DFT results

* reaction TiOBr(g) + e⁻ → TiO⁺(g) + Br(g) + 2e⁻: B2GP-PLYP-D3(BJ)//ωB97X-D3(BJ) (remark: not checked against measurements) 0 K thermochemical threshold energy 10.81 eV
* gas-phase dissociative electron attachment e⁻ + Hf(NMe2)(OH)3 → Hf(OH)3⁻ + NMe2: B2GP-PLYP-D3(BJ)//ωB97X-D3(BJ) (remark: not checked against measurements) 0 K thermochemical threshold energy 3.57 eV